- Ge4SSe3 (space group Pm, no. 6): rev-vdW-DF2 unit cell dimension a 4.371 Å, b-axis length 3.840 Å, c-axis length 10.88 Å, density 5.088 g cm⁻³, mean distance to the closest neighbouring atom 2.543 Å, ∠(a, c) of the conventional cell 90.36 degrees
- LiLaCdSb2 (space group Pmmm, no. 47): BLYP electronic density of states near the Fermi level (within about 0.4 eV) 0.409 states/eV per atom
- ScBiSe2Te, 2D sheet: HSE06 hybrid DFT calculated direct gap E_g,dir 1.261 eV
- MoWN2 (space group P3m1), 4 + 4 superlattice: PET-OMat-S (machine-learned potential) volume per atom 10.2 A^3/atom
- InAlGaN3 (space group Pmm2, no. 25), 2/2 superlattice: PET-MAD-S 1.6 (machine-learned potential) volume per atom 12.3 A^3/atom
- Co3SiGe (space group P3m1, no. 156), 2/2 superlattice: DFT (PBEsol) density 7.700 g cm⁻³, mean distance to the closest neighbouring atom 2.280 Å, unit cell dimension a 3.806 Å, c-axis length 9.541 Å, avg. distance from Ge to its 3 NNs 2.338 Å, avg. distance from Si to its 3 NNs 2.276 Å
- Mn3Fe3Ge2 (space group P-6m2, no. 187): MACE-MPA-0 (machine-learned potential) volume per atom 11.8 A^3/atom
- Ga4AsPSb2 (space group P-4m2), 1 + 1 superlattice: PET-OMat-S+D3(BJ) (machine-learned potential) volume per atom 25.1 A^3/atom
- SbBiSeTe2, 2D sheet, bilayer, one layer rotated by 180°, Te directly above Se: PBE+D3 (remark: doubtful) electron affinity (EA) 4.57 eV
- CsNaS (space group P4/nmm, no. 129): PBE+D3(BJ) static relative permittivity 8.9
- NbWSe2S2 (space group P3m1), 2 + 2 superlattice: PBE+D3(BJ) volume per atom 19.2 A^3/atom
- Ni2SnBi (space group P-3m1, no. 164), 4/4 superlattice: DFT (PBEsol) calculated band gap 0.00 eV
- InGaSSe, sheet, two layers, parallel, S over a hollow: DFT-LDA (remark: doubtful) electron affinity (EA) 4.44 eV
- Hf2N2IBr, 2D sheet, bilayer, parallel stacking, I over Br: PBE+D3(BJ) unit cell dimension a 3.639 Å, mean distance to the closest neighbouring atom 2.415 Å, thickness d from the bottommost to the topmost atom 17.25 Å, center-to-center interlayer distance 10.52 Å
- Cd4S2TeSe (space group P-4m2, no. 115), 3/3 superlattice: PET-MAD-S 1.6 (machine-learned potential) E_form -0.73 eV atom⁻¹
- InGaSbBi (space group R3m, no. 160), 1/1 superlattice: PET-MAD-S 1.6 (machine-learned potential) elastic stiffness c44 19.91 GPa, highest Gamma-point phonon wavenumber of the calculated cell 187.3 cm-1